{"formula": "ScAlN2 (100) [Pmc21] [wurtzite (11-20)]/HfZrO4 (102) [P21] [ferroelectric hafnia (210)] interface, lattice match 3", "xc": "r2SCAN+rVV10", "W_sep [J m⁻²]": 2.08, "closest atomic contact across the interface [Å]": 1.82, "interface dipole [eV]": 0.556}
{"formula": "MgSe (100) [Fm-3m]/CuInS2 (110) [I-42d] interface", "xc": "r2SCAN+rVV10", "W_sep [J m⁻²]": 0.648, "closest atomic contact across the interface [Å]": 2.55, "interface dipole [eV]": -1.01}
{"formula": "Fm-3m GeTe(100) on Cmme Pb2OClF(001), fit 2", "xc": "r2SCAN+rVV10", "W_sep [J m⁻²]": 0.445, "closest atomic contact across the interface [Å]": 2.16, "interface dipole [eV]": 0.383}
{"formula": "P4/nmm CaHCl(001) on P4/nmm BiOI(001)", "xc": "r2SCAN+rVV10", "W_sep [J m⁻²]": 0.316, "closest atomic contact across the interface [Å]": 3.68, "interface dipole [eV]": 0.365}
{"formula": "V3S (110) [I-42m]/MgSiAs2 (110) [I-42d] interface", "xc": "r2SCAN+rVV10", "remark": "this method failed a lab check: work of separation", "W_sep [J m⁻²]": 1.91}
{"formula": "ZrGe (010) [Pnma]/TlI (010) [Cmcm] interface", "xc": "r2SCAN+rVV10", "remark": "this method failed a lab check: work of separation", "W_sep [J m⁻²]": 0.811}
{"formula": "P63/mmc BaAgSb(10-10) on Fm-3m BaSe(100)", "xc": "r2SCAN+rVV10", "W_sep [J m⁻²]": 0.631, "closest atomic contact across the interface [Å]": 2.54, "interface dipole [eV]": 0.566}
{"formula": "Pb (111) in contact with anti-CdI2-structured Ta2C (01−12)", "xc": "r2SCAN+rVV10", "W_sep [J m⁻²]": 2.31, "W_ad (capped at 2γ_metal) [J m⁻²]": 0.931, "wetting angle [°]": 0, "equilibrium interface separation d_eq [Å]": 1.97}
{"formula": "Nb2O5 (111) [C2/c]/InTaO4 (010) [P2/c] interface", "xc": "r2SCAN+rVV10", "W_sep [J m⁻²]": 1.00, "closest atomic contact across the interface [Å]": 2.11, "interface dipole [eV]": 0.374}
{"formula": "Ta (100) [Im-3m]/Zr3GeO8 (001) [I-42m] interface", "xc": "r2SCAN+rVV10", "remark": "this method failed a lab check: work of separation", "W_sep [J m⁻²]": 2.81}
{"formula": "SrAl4O7 (110) [C2/c]/MnSe (100) [Fm-3m] interface", "xc": "r2SCAN+rVV10", "W_sep [J m⁻²]": 1.35, "closest atomic contact across the interface [Å]": 1.96, "interface dipole [eV]": -1.20}
{"formula": "FeNi (101) [P4/mmm]/CrSb (0001) [P63/mmc] interface", "xc": "r2SCAN+rVV10", "W_sep [J m⁻²]": 2.69, "closest atomic contact across the interface [Å]": 2.27, "junction contact potential [eV]": 1.60}